We ran rev-vdW-DF2 on an antiparallel bilayer of GaS in AbbA AccA stacking (sites lettered from the bottom, anions in capitals) (remark: not checked against measurements; sensitive to the choice of valence shells) and found that its energy relative to AbbA BaaB stacking is 60.91 meV per unit cell and its vertical separation between the closest atomic planes of neighboring layers is 3.738 Å.

We ran optB86b-vdW on an antiparallel bilayer of InSe in AbbA AccA stacking (sites lettered from the bottom, anions in capitals) (remark: not checked against measurements; sensitive to the choice of valence shells) and found that its energy relative to AbbA BaaB stacking is 87.58 meV per unit cell and its vertical separation between the closest atomic planes of neighboring layers is 3.761 Å.